DFT results

180° wall between polar domains on the (11-20) plane of wurtzite GaN, a-plane (armchair) inversion domain boundary, +1% basal-plane biaxial strain | DFT-r2SCAN (remark: not checked against measurements) | domain wall formation energy per unit area: 352.4 mJ/m² | domain-wall sideways-motion barrier per unit area (entire wall advancing one step): 293.5 mJ/m² | polarization change from one side of the DW to the other: 259.6 μC/cm²